Simulation summary

According to r²SCAN, a (100) surface slab of LaZn2GaAl (approximately 10 Å in thickness, {100}-oriented with respect to the parent tetragonal axes) has a density of states within about 0.2 eV of the Fermi level of 0.518 states/eV per atom.